First-principles data

| compound | symmetry | method | result |
|---|---|---|---|
| Cd2ZrO4 | Imma | SevenNet-0 (machine-learned potential) | lowest optical phonon at the zone centre (negative if imaginary) 50.83 cm⁻¹ |
| TiHfNi | Fmmm | DFT-r2SCAN | volume 16 Å³/atom |
| CsI2 | C2/m | DFT-PBEsol | lowest optical phonon at the zone centre (negative if imaginary) 11.97 cm⁻¹; mean electronic relative permittivity 4.610; long-wavelength refractive index (mean over directions) 2.147 |
| CdMgPt2Al | I-4m2 | DFT-PBEsol | bulk modulus 112 GPa |